DFT results

Compound & Space group & System & Method & Energy relative to the unstrained cell [meV/atom] & Uniaxial stress, positive in tension [GPa] \\
\hline
In₇GaTe₄Se₄ & Pm, #6 & uniaxial [100] strain of +1% & r2SCAN+D3(BJ) & 0.502 & 0.524 \\
KSn3P3 & Pnma & -2.4% uniaxial strain along [010] & PET-MAD-S 1.6 (machine-learned potential) & 3.857 & -1.808 \\
In3GaSe4 & P3m1 & -1% uniaxial strain along [1-100] & MACE-MPA-0+D3(BJ) (machine-learned potential) & 0.540 & -0.599 \\
SiO₂ (silica) & I4₁/amd, #141 & uniaxial [100] strain of -1.6% & non-SCC DFTB (tight binding) & 3.557 & -8.791 \\